WSi(110) slab [P4/mmm] by DFT (r2SCAN) -> work function φ 4.60 eV
KZr<sub>3</sub>O<sub>2</sub>N<sub>2</sub>(0001) slab [P6<sub>3</sub>/mmc] by DFT (r2SCAN) -> work function φ 2.81 eV
Y<sub>4</sub>AlN<sub>3</sub>(10-12) slab [P6<sub>3</sub>/mmc] by r²SCAN+rVV10 -> work function φ 2.87 eV
In3Se2 [R-3m], (01-18) surface by r²SCAN+rVV10 -> work function φ 4.25 eV
NiGaSn(01-12) slab [R-3m], non-spin-polarized by DFT (r2SCAN) -> work function φ 4.55 eV
Ti<sub>6</sub>TaRu<sub>7</sub>(07-72) slab [R-3] by DFT (r2SCAN) -> work function φ 3.66 eV
Hf<sub>5</sub>Ge<sub>3</sub>B(10-10) slab [P6<sub>3</sub>/mcm] by DFT-PBEsol -> work function φ 4.48 eV
Ti9In4C6 [P-3m1], (0001) surface by DFT (r2SCAN) -> work function φ 4.19 eV
V<sub>2</sub>TcFe(110) slab [Fm-3m] by DFT (r2SCAN) -> work function φ 4.67 eV
Sc<sub>5</sub>Se<sub>6</sub>S<sub>2</sub>(210) slab [P4<sub>3</sub>32] by r²SCAN+rVV10 -> work function φ 5.86 eV
Zr<sub>2</sub>W<sub>3</sub>Re(11-23) slab [R-3m] by DFT (LDA) -> work function φ 4.31 eV
Lu<sub>6</sub>MgPt<sub>7</sub>(14-50) slab [R-3] by DFT (r2SCAN) -> work function φ 3.59 eV
Zr<sub>3</sub>Ta<sub>2</sub>Ga<sub>3</sub>C(110) slab [Cmcm] by DFT (r2SCAN) -> work function φ 4.44 eV
Y<sub>3</sub>Pt<sub>4</sub>(41-50) slab [R-3] by DFT (r2SCAN) -> work function φ 3.45 eV
BaSrGe<sub>2</sub>(001) slab [Pmmn] by DFT (r2SCAN) -> work function φ 1.76 eV
TiFeSb(201) slab [Pnma] by DFT (r2SCAN) -> work function φ 4.02 eV
CrW<sub>2</sub>N<sub>3</sub>(116) slab [Cmcm] by DFT (r2SCAN) -> work function φ 4.10 eV
Zr4Tl2C3 [P-3m1], (0001) surface by DFT (r2SCAN) -> work function φ 4.37 eV
BaAcCu<sub>4</sub>(100) slab [C2/m] by DFT (r2SCAN) -> work function φ 2.75 eV
TiVAl<sub>2</sub>(111) slab [I4/mmm] by DFT-PBEsol -> work function φ 4.12 eV
BaAc<sub>2</sub>GeSe<sub>2</sub>(001) slab [Pmma] by r²SCAN+rVV10 -> work function φ 2.23 eV
TaNiAs [Pnma], (112) surface, no spin by DFT (r2SCAN) -> work function φ 4.48 eV
Li<sub>4</sub>MgSi<sub>2</sub>(0001) slab [R-3m] by r²SCAN+rVV10 -> work function φ 2.63 eV
Ta<sub>3</sub>GaSi<sub>5</sub>(20-1) slab [C2] by DFT (r2SCAN) -> work function φ 4.37 eV
ReN(310) slab [Pm-3m] by DFT (r2SCAN) -> work function φ 4.88 eV
V<sub>5</sub>B<sub>6</sub>(114) slab [I4<sub>1</sub>/amd] by DFT (r2SCAN) -> work function φ 4.63 eV
YPdSb [Pnma], (100) surface by r²SCAN+rVV10 -> work function φ 2.37 eV
Sr<sub>3</sub>CuZn<sub>2</sub>Si<sub>3</sub>(011) slab [Cmcm] by DFT (LDA) -> work function φ 3.60 eV
MgAg<sub>6</sub>Al<sub>2</sub>(101) slab [Immm] by DFT (r2SCAN) -> work function φ 4.57 eV
Ti<sub>3</sub>Au<sub>2</sub>N<sub>2</sub>(0001) slab [R-3m] by DFT (r2SCAN) -> work function φ 4.09 eV
Sc<sub>2</sub>HfN<sub>3</sub>(112) slab [I4/mmm] by DFT (r2SCAN) -> work function φ 2.07 eV
WRe<sub>2</sub>Pt<sub>2</sub>C<sub>2</sub>(0001) slab [P6<sub>3</sub>/mmc] by DFT (r2SCAN) -> work function φ 5.59 eV